First-principles data

At the DFT (r2SCAN) level, an Al5NiFe(1 0 0) slab (space group Cmcm) (NM calculation) shows an E_surf of 1.7 J m-2.
According to DFT (r2SCAN), a Co2FeB(0 2 1) slab (space group Pnma) has an E_surf of 2.7 J m-2.
At the DFT-PBEsol level, the (310) surface of BaZn2O3 (space group Cmc21) shows an E_surf of 0.8 J m-2.
According to r²SCAN+rVV10, an InAgSiTe4(2 1 1) slab (space group I-4) (remark: may be polar) has an E_surf of 0.4 J m-2.